| formula | space group | functional | result |
|---|---|---|---|
| (H3O)K(HSO4)2 | P21/c | r2SCAN + spin-orbit coupling | valence-band spin splitting 0.00 meV; valence-band spin-splitting constant 0.00 eV Å; conduction band spin-splitting energy 0.00 meV; coefficient α of the linear-in-k spin splitting in the conduction band 0.00 eV Å |
| triclinic KNa$_{2}$P$_{3}$O$_{9}$ | P$\bar{1}$, #2 | r2SCAN + spin-orbit coupling | valence-band spin splitting 0.00 meV; valence-band spin-splitting constant 0.00 eV Å; conduction band spin-splitting energy 0.00 meV; coefficient α of the linear-in-k spin splitting in the conduction band 0.00 eV Å |
| orthorhombic BaAuScSe$_{3}$ | Cmcm, #63 | r2SCAN + spin-orbit coupling | valence-band spin splitting 0.00 meV; valence-band spin-splitting constant 0.00 eV Å; conduction band spin-splitting energy 0.00 meV; coefficient α of the linear-in-k spin splitting in the conduction band 0.00 eV Å |
| monoclinic lanthanum diphosphide (LaP$_{2}$) | Cc, #9 | r2SCAN + spin-orbit coupling | valence-band spin splitting 2 meV; valence-band spin-splitting constant 0.09 eV Å; conduction band spin-splitting energy 1 meV |
| monoclinic Ba$_{2}$Pd(PO$_{4}$)$_{2}$ | C2/m, #12 | r2SCAN + spin-orbit coupling | valence-band spin splitting 0.00 meV; valence-band spin-splitting constant 0.00 eV Å; conduction band spin-splitting energy 0.00 meV; coefficient α of the linear-in-k spin splitting in the conduction band 0.00 eV Å |
| tetragonal thallium monosulfide | I4/mcm, #140 | r2SCAN + spin-orbit coupling | valence-band spin splitting 0.00 meV; valence-band spin-splitting constant 0.00 eV Å; conduction band spin-splitting energy 0.00 meV; coefficient α of the linear-in-k spin splitting in the conduction band 0.00 eV Å |
| orthorhombic Ca$_{2}$MgMoN$_{4}$ | Pmn2$_{1}$, #31 | r2SCAN + spin-orbit coupling | valence-band spin splitting 0.00 meV; conduction band spin-splitting energy 0.00 meV |
| monoclinic SrInF$_{5}$ | C2/c, #15 | r2SCAN + spin-orbit coupling | valence-band spin splitting 0.00 meV; valence-band spin-splitting constant 0.00 eV Å; conduction band spin-splitting energy 0.00 meV; coefficient α of the linear-in-k spin splitting in the conduction band 0.00 eV Å |
| La(SeO3)F | P21/c | r2SCAN + spin-orbit coupling | valence-band spin splitting 0.00 meV; valence-band spin-splitting constant 0.00 eV Å; conduction band spin-splitting energy 0.00 meV; coefficient α of the linear-in-k spin splitting in the conduction band 0.00 eV Å |
| monoclinic C$_{12}$H$_{10}$Br$_{2}$N$_{2}$ | P2$_{1}$/c, #14 | r2SCAN + spin-orbit coupling | valence-band spin splitting 0.00 meV; valence-band spin-splitting constant 0.00 eV Å; conduction band spin-splitting energy 0.00 meV; coefficient α of the linear-in-k spin splitting in the conduction band 0.00 eV Å |
| orthorhombic Ca$_{2}$Al$_{2}$Sn$_{2}$O$_{9}$ | Pbcn, #60 | r2SCAN + spin-orbit coupling | valence-band spin splitting 0.00 meV; valence-band spin-splitting constant 0.00 eV Å; conduction band spin-splitting energy 0.00 meV; coefficient α of the linear-in-k spin splitting in the conduction band 0.00 eV Å |
| CdSnCl4 | P2/m | r2SCAN + spin-orbit coupling | valence-band spin splitting 0.00 meV; valence-band spin-splitting constant 0.00 eV Å; conduction band spin-splitting energy 0.00 meV; coefficient α of the linear-in-k spin splitting in the conduction band 0.00 eV Å |
| monoclinic TiSnF$_{6}$ | C2/m, #12 | r2SCAN + spin-orbit coupling | valence-band spin splitting 0.00 meV; valence-band spin-splitting constant 0.00 eV Å; conduction band spin-splitting energy 0.00 meV; coefficient α of the linear-in-k spin splitting in the conduction band 0.00 eV Å |
| orthorhombic LiAg$_{3}$F$_{4}$ | Pmn2$_{1}$, #31 | r2SCAN + spin-orbit coupling | valence-band spin splitting 0.00 meV; conduction band spin-splitting energy 0.00 meV |
| triclinic AuAsSe$_{4}$ | P$\bar{1}$, #2 | r2SCAN + spin-orbit coupling | valence-band spin splitting 0.00 meV; valence-band spin-splitting constant 0.00 eV Å; conduction band spin-splitting energy 0.00 meV; coefficient α of the linear-in-k spin splitting in the conduction band 0.00 eV Å |
| rhombohedral ZnInAsSe | R3m, #160 | r2SCAN + spin-orbit coupling | valence-band spin splitting 0.00 meV; conduction band spin-splitting energy 0.00 meV; coefficient α of the linear-in-k spin splitting in the conduction band 0.06 eV Å |